a mean-field microkinetic model on r2SCAN+rVV10//rev-vdW-DF2 (worse than guessing on published processes) run on Ru-on-Ru(0001) thermal ALD (precursor: Ru(C5H5)(CO)2(CH3), reactant: NH3), doses: 10 Pa for 2 s then 100 Pa for 10 s, with 5 s purges (remark: this model missed its lab check; the model has no sink for the precursor's carbon, so any that stays limits growth; no growth of Ru, with solid C favoured; that may be false, as this functional puts deposition too far uphill) finished: net Ru growth per cycle (100 °C) = 0.00 atoms/nm², net Ru growth per cycle (200 °C) = 0.00 atoms/nm², net Ru growth per cycle (300 °C) = 0.00 atoms/nm², net Ru growth per cycle (400 °C) = 0.00 atoms/nm²